First-principles data

Q: What does DFT-PBE give for Ba3TaSn2O9 (space group P4/mmm)?
A: The density of states within about 0.4 eV of the Fermi level is 0.078 states/eV per atom.

Q: What does PBE+D3(BJ) give for NbWS3Te (space group Pm) (-1% isotropic strain within the (001) plane) (remark: doubtful)?
A: The density of states within about 0.4 eV of the Fermi level is 0.528 states/eV per atom.

Task: estimate the DFT (LDA) result for AuCuSn2 (space group R-3) (+2% isotropic strain within the (0001) plane).
Answer: density of states within about 0.4 eV of the Fermi level 0.336 states/eV per atom, energy relative to the unstrained cell 7.412 meV/atom and mean in-plane stress, positive in tension 3.066 GPa

Q: What does PBE+U give for CdCoO2 (space group Pmc21) (antiferromagnetic order between adjacent (001) planes) (remark: doubtful)?
A: The density of states within about 0.4 eV of the Fermi level is 0.120 states/eV per atom.

Task: estimate the PBE+D3(BJ) result for V3ReS4Se4 (space group P-6m2).
Answer: density of states within about 0.4 eV of the Fermi level 0.540 states/eV per atom, spin polarisation near the Fermi level -4.50 % and largest spin moment on one atom 0.811 μB

Q: What does DFT-PBE give for TiTa4NbC6 (space group Cm) (-4.5% uniaxial strain along [010], other dimensions held)?
A: The density of states within about 0.4 eV of the Fermi level is 0.304 states/eV per atom, the energy relative to the unstrained cell is 45.62 meV/atom and the uniaxial stress, positive in tension is -30.47 GPa.

Task: estimate the TPSS result for TiRuO4 (space group P-421m) (+1% biaxial strain parallel to (100), zero out-of-plane strain).
Answer: density of states within about 0.4 eV of the Fermi level 0.517 states/eV per atom

Task: estimate the DFT-r2SCAN result for Li6SiWSe8 (space group P-42m).
Answer: density of states within about 0.4 eV of the Fermi level 0.445 states/eV per atom

Task: estimate the DFT (LDA) result for Cd2Bi2O7 (space group Fd-3m).
Answer: density of states within about 0.4 eV of the Fermi level 0.122 states/eV per atom

Task: estimate the DFT-r2SCAN result for Ni4Bi3Sb (space group P-3m1) (P-3m1 order with 25% unlike pairs).
Answer: density of states within about 0.4 eV of the Fermi level 0.570 states/eV per atom

Task: estimate the BLYP result for ZrPt6Si6 (space group P6/mmm).
Answer: density of states within about 0.4 eV of the Fermi level 0.575 states/eV per atom

Task: estimate the DFT-PBEsol result for Fe2Co3Pt7Ni2 (space group P4mm).
Answer: density of states within about 0.4 eV of the Fermi level 1.143 states/eV per atom, spin polarisation near the Fermi level -39.54 % and largest spin moment on one atom 2.834 μB

Q: What does DFT-PBE give for TaV4WC6 (space group P-6) (+1.6% biaxial strain parallel to (0001), zero out-of-plane strain)?
A: The density of states within about 0.4 eV of the Fermi level is 0.877 states/eV per atom.

Task: estimate the DFT-r2SCAN result for delta-MoN (space group P63mc) (-1.2% isotropic strain within the (0001) plane).
Answer: density of states within about 0.4 eV of the Fermi level 0.392 states/eV per atom

Task: estimate the r2SCAN+rVV10 result for Ga2Al4N3Sb3 (space group P3m1) (at 1.5 gigapascals).
Answer: density of states within about 0.4 eV of the Fermi level 0.262 states/eV per atom

Q: What does r2SCAN+D3(BJ) give for NbVWS8 (space group Cm) (at 3 gigapascals)?
A: The density of states within about 0.4 eV of the Fermi level is 0.252 states/eV per atom.

Task: estimate the BLYP result for ordered NiGe0.125Si0.875 (space group Cm) (-0.8% isotropic strain within the (001) plane).
Answer: density of states within about 0.4 eV of the Fermi level 0.279 states/eV per atom

Task: estimate the WC result for Ti4PtAl7 (space group Pmmm).
Answer: density of states within about 0.4 eV of the Fermi level 0.573 states/eV per atom

Task: estimate the WC result for Ta4FeS8 (space group F-43m).
Answer: density of states within about 0.4 eV of the Fermi level 0.609 states/eV per atom, spin polarisation near the Fermi level -51.38 % and largest spin moment on one atom 3.336 μB

Task: estimate the DFT-PBEsol result for Ga3NPAs (space group Cm) (-0.5% isotropic strain within the (001) plane).
Answer: density of states within about 0.4 eV of the Fermi level 0.036 states/eV per atom, energy relative to the unstrained cell 0.514 meV/atom and mean in-plane stress, positive in tension -0.874 GPa

Q: What does DFT-r2SCAN give for ordered W0.5Mo0.5N (space group Cc) (-2% isotropic strain within the (001) plane)?
A: The density of states within about 0.4 eV of the Fermi level is 0.357 states/eV per atom, the energy relative to the unstrained cell is 14.03 meV/atom and the mean in-plane stress, positive in tension is -11.00 GPa.

Q: What does DFT-PBE give for RhPtCo3Al10 (space group Pm)?
A: The density of states within about 0.4 eV of the Fermi level is 0.429 states/eV per atom.

Q: What does vdW-DF-C09 give for Fe2PtNi9 (space group P4/mmm) (+3% isotropic strain within the (001) plane)?
A: The density of states within about 0.4 eV of the Fermi level is 1.082 states/eV per atom, the spin polarisation near the Fermi level is -50.29 % and the largest spin moment on one atom is 2.753 μB.

Task: estimate the RPBE result for Co4IrSi10 (space group C2/m).
Answer: density of states within about 0.4 eV of the Fermi level 0.356 states/eV per atom

Q: What does r2SCAN+D3(BJ) give for LiZn2O3 (space group C2/c) (-0.8% uniaxial strain along [010]) (remark: doubtful)?
A: The density of states within about 0.4 eV of the Fermi level is 0.563 states/eV per atom.

Task: estimate the DFT-PBEsol result for HfVN2 (space group P4/mmm) (antiferromagnetic order between adjacent (110) planes).
Answer: density of states within about 0.4 eV of the Fermi level 0.663 states/eV per atom and energy relative to the ferromagnetic start -22.27 meV per V atom

Q: What does PBE+D3(BJ) give for GaB5N4Sb2 (space group Amm2)?
A: The density of states within about 0.4 eV of the Fermi level is 0.308 states/eV per atom.

Task: estimate the WC result for WNbSi4 (space group I41/amd).
Answer: density of states within about 0.4 eV of the Fermi level 0.272 states/eV per atom

Task: estimate the DFT-PBE result for NbMo3N4 (space group C2/m).
Answer: density of states within about 0.4 eV of the Fermi level 0.449 states/eV per atom, shear modulus (Hill average) 207.4 GPa and Young's modulus (Hill average) 516.5 GPa

Q: What does DFT (LDA) give for ordered NbMoSe2.5Te1.5 (space group Pm)?
A: The density of states within about 0.4 eV of the Fermi level is 0.436 states/eV per atom.

Q: What does DFT-r2SCAN give for HfMoV2S8 (space group P2/m)?
A: The density of states within about 0.4 eV of the Fermi level is 0.616 states/eV per atom.

Task: estimate the DFT-PBE result for Ti3TaNb2C6 (space group P2/m) (shear strain of +3% between the [100] and [001] directions).
Answer: density of states within about 0.4 eV of the Fermi level 0.304 states/eV per atom